Computed values

Formula  System  Theory  Mean bond length from Cr to the ligand's phenolic O [Å]  Mean bond length ⟨Cr–O_w⟩ [Å]  Number of hydrogen bonds donated to outer-sphere water molecules  n_HB accepted from outer-shell waters
aqueous-phase [Cr(C₆H₄O₂)(H₂O)₄]+  octahedral, quartet, ligand bound by 2 phenolic O; ligand, in any protonation state: catecholate  B3LYP-D4/C-PCM with 12 explicit outer waters  1.951  2.026  8  5